First-principles data

Compound, Case, Functional, Remark, out-of-plane electric field E_film (negative if opposed to the polarization P) [MV/cm]
wurtzite-type Al0.67Sc0.33N(0001) capacitor with Ti-terminated TiN(111) electrodes at zero bias, "8 cation layers, zigzag-chain ordered alloy, rock-salt TiN lattice-matched to the film, abrupt monodomain, interfacial electrode metal plane at the top interface substituted by Nb, polarization directed away from the top interface", PBEsol on r2SCAN+rVV10 geometries, not checked against measurements; the electrode is strained by up to 5.6%, 5.4